First-principles data

With r²SCAN+rVV10//rev-vdW-DF2, we obtain for the reaction TaCl₅* + H* → TaCl₄* + HCl* on Al-terminated Al₃Ta(110) (remark: this method puts whole depositions too far uphill; the program warned about an electronic state) a surface reaction energy ΔE, each adsorbate in its own cell of 0.46 eV.

With RPBE//rev-vdW-DF2, we obtain for SiHCH₂CHCH₂* dissociation to SiCH₂CHCH₂* + H* on Si-terminated IrSi(011) (cell axes ordered b < a < c) (remark: not checked against measurements) a surface reaction energy ΔE, each adsorbate in its own cell of -0.34 eV.

With optB88-vdW//rev-vdW-DF2, we obtain for HCO(a) → CO(a) + H(a) on Al₃Sc(111)-Al/Sc (remark: not checked against measurements) a surface reaction energy ΔE, each adsorbate in its own cell of 0.21 eV.

With rev-vdW-DF2//r²SCAN+rVV10, we obtain for the reaction O-H* + HfCp2Cl2 → O-Hf(C5H5)Cl2* + CpH (HfCp2Cl2 = dichlorobis(cyclopentadienyl)hafnium) at a full inhibitor layer of bis(dimethylamino)dimethylsilane (bound by SiMe2(NMe2)2 + H* → SiC4H12N* + C2H7N; 1.7 per nm²) on amorphous HfO2 with 6.7 OH per nm² (1.19 nm² cell) (remark: not checked against measurements; includes a rearrangement of the surface; one patch of a glass that a learned potential made) a reaction energy from the separated reactants to the adsorbed products of -0.40 eV and an overall reaction energy, separated reactants to separated products of 0.06 eV.

With RPBE//rev-vdW-DF2, we obtain for CH₃CH₂CH₂CH₃(a) → CH₃CH₂CH₂CH₂(a) + H(a) on the Pt(111) facet (remark: not checked against measurements) a surface reaction energy ΔE, each adsorbate in its own cell of 0.14 eV.

Calculations on the reaction Cu(acac)* → Cu* + acac* on Cu(111) (acac: acetylacetonate) with RPBE//rev-vdW-DF2 (remark: this method puts whole depositions too far uphill) yield a surface reaction energy ΔE, each adsorbate in its own cell of 0.97 eV.

With RPBE//rev-vdW-DF2, we obtain for the reaction CH3C(C)CH3* → CH3C(C)CH2* + H* on Ir(111) (remark: not checked against measurements) a surface reaction energy ΔE, each adsorbate in its own cell of 0.14 eV.

With rev-vdW-DF2, we obtain for the breakup of surface-bound TaNBr into surface-bound TaBr and N fragments on (10-11)-oriented, N-terminated epsilon-phase TaN (remark: this method puts whole depositions too far uphill) a surface reaction energy ΔE, each adsorbate in its own cell of 0.95 eV.